DFT results

Calculations on Cu (fcc) sigma-9 (114)[1-10] symmetric tilt boundary containing N (one impurity atom per 1.08 nm²) with GGA-PBEsol (remark: the same calculation in r2SCAN missed its lab check) yield a solute binding energy at the most stable site relative to an interstitial site in bulk Cu, negative if bound of -0.54 eV.